Simulation summary

Task: estimate the PBEsol result for FeCoB in Fmmm (+1.6% biaxial strain in the (100) plane, other dimensions held) (remark: doubtful).
Answer: E(ε) − E(0) 8.675 meV/atom

Task: estimate the PET-OMAD-S+D3(BJ) (machine-learned potential) result for Sr2ZnN2 in I4/mmm (+1% biaxial strain in the (100) plane).
Answer: E(ε) − E(0) 1.715 meV/atom and mean in-plane normal stress in the tension-positive convention 1.510 GPa

Q: What does PBE give for Bi3AlO6 in R3 (+1.5% biaxial strain in the (0001) plane)?
A: The E(ε) − E(0) is 3.714 meV/atom and the mean in-plane normal stress in the tension-positive convention is 2.881 GPa.

Q: What does SevenNet-l3i5 (machine-learned potential) give for Ru2P in Pnma (+0.5% biaxial strain in the (001) plane)?
A: The E(ε) − E(0) is 0.245 meV/atom and the mean in-plane normal stress in the tension-positive convention is 0.580 GPa.